DFT results

At the r²SCAN level, GaScO₃ in No. 161 shows a volume of 10.7 Å³ per atom.
In the lab, SnS2 (P-3m1) shows a band gap of 2.1 eV (n-type). At the DD-r2SCANH level, 1T-tin disulfide shows a calculated widest gap near the Fermi level of 2.605 eV and a calculated gap between filled and empty levels of 2.605 eV.
At the GGA-PBEsol level, the (101) surface of Rb₂TeO₂F₄ in No. 87 (15.3 Å film) shows an ionization energy of 6.45 eV.
According to HISS, Be12Pd in I4/mmm has a density of states within about 0.4 eV of the Fermi level of 0.116 states/eV per atom.
According to HSE, the (110) surface of Mn₂FeAs in No. 216 (6.0 Å film) has a magnetic moment of 2.50 μB per atom.
At the GGA-PBEsol level, the (100) surface of TaRhSi in No. 62 (9.5 Å film) shows a work function of 4.83 eV.
According to MACE-MPA-0 (machine-learned potential), Cd substituting for Ga in Li8Rh4AlGa3 in P-43m (1 in 6) has a substitution energy of 1.01 eV.
According to AM05, the (101) surface of NiAuIn4 in P4/mmm (14.6 Å film) has a work function of 3.86 eV.
At the HSE level, MgZnTe₂ in No. 31 shows a volume of 31.3 Å³ per atom.
At the GGA-PBEsol level, Zr₃TaPt₂Ge₄ in No. 8 shows a density of states within about 0.4 eV of the Fermi level of 0.500 states/eV per atom, a shear modulus (Hill average) of 53.21 GPa, a Young's modulus (Hill average) of 144.5 GPa, a highest zone-centre vibration of the computed cell of 271.1 cm⁻¹, a Poisson's ratio (Hill average) of 0.358 and a longitudinal speed of sound in a polycrystal of 4.693 km/s.
At the HSE level, the (100) surface of MgHgSe₂ in No. 33 (7.4 Å film) shows an electron affinity of 4.03 eV.
At the HSE level, the (100) surface of Zr₂N₂O in No. 139 (6.0 Å film) shows a surface energy of 1.14 J/m².